Computed values

Calculations on monoclinic H3 La3 O8 V1 (No. 11) with r2SCAN+U yield a mean on-site force constant Φii of La of 202 N/m, a mean on-site force constant Φii of V of 537 N/m, a mean on-site force constant Φii of O of 237 N/m and a mean on-site force constant Φii of H of 276 N/m.

With DFT (r2SCAN), we obtain for tetragonal Ge3 Sn1 (No. 115) a mean on-site force constant Φii of Sn of 168 N/m and a mean on-site force constant Φii of Ge of 161 N/m.

Calculations on triclinic Cu1 Nb2 O6 (No. 2) with DFT (r2SCAN) yield a mean on-site force constant Φii of Cu of 187 N/m, a mean on-site force constant Φii of Nb of 557 N/m and a mean on-site force constant Φii of O of 236 N/m.

With r2SCAN+rVV10, we obtain for rhombohedral Ca1 S8 Sr1 Y4 (No. 160) a mean on-site force constant Φii of Sr of 110 N/m, a mean on-site force constant Φii of Ca of 96 N/m, a mean on-site force constant Φii of Y of 139 N/m and a mean on-site force constant Φii of S of 102 N/m.

With r2SCAN+rVV10, we obtain for monoclinic ferroelectric Sn2P2S6 a mean on-site force constant Φii of Sn of 55 N/m, a mean on-site force constant Φii of P of 370 N/m and a mean on-site force constant Φii of S of 140 N/m.

With DFT (r2SCAN), we obtain for orthorhombic Al1 N1 O1 Zn1 (No. 26) a mean on-site force constant Φii of Zn of 163 N/m, a mean on-site force constant Φii of Al of 377 N/m, a mean on-site force constant Φii of O of 234 N/m and a mean on-site force constant Φii of N of 330 N/m.

With DFT (r2SCAN), we obtain for olivine-type LiScSiO4 a mean on-site force constant Φii of Li of 44 N/m, a mean on-site force constant Φii of Sc of 268 N/m, a mean on-site force constant Φii of Si of 738 N/m and a mean on-site force constant Φii of O of 288 N/m.

Calculations on W3MoSe4S4 (P-6m2) with r2SCAN+rVV10 yield a mean on-site force constant Φii of W of 408 N/m, a mean on-site force constant Φii of Mo of 383 N/m, a mean on-site force constant Φii of Se of 208 N/m and a mean on-site force constant Φii of S of 215 N/m.

With DFT (r2SCAN), we obtain for rock-salt YN (Fm-3m) a mean on-site force constant Φii of Y of 206 N/m and a mean on-site force constant Φii of N of 142 N/m.

Calculations on monoclinic Ca4 P8 Sr1 (No. 12) with DFT (r2SCAN) yield a mean on-site force constant Φii of Sr of 91 N/m, a mean on-site force constant Φii of Ca of 77 N/m and a mean on-site force constant Φii of P of 159 N/m.

Calculations on rhombohedral Al2 Ca3 O18 Se6 (No. 167) with DFT (r2SCAN) yield a mean on-site force constant Φii of Ca of 103 N/m, a mean on-site force constant Φii of Al of 283 N/m, a mean on-site force constant Φii of Se of 568 N/m and a mean on-site force constant Φii of O of 247 N/m.

Calculations on M′-SmTaO4 with DFT (r2SCAN) yield a mean on-site force constant Φii of Sm of 227 N/m, a mean on-site force constant Φii of Ta of 588 N/m and a mean on-site force constant Φii of O of 228 N/m.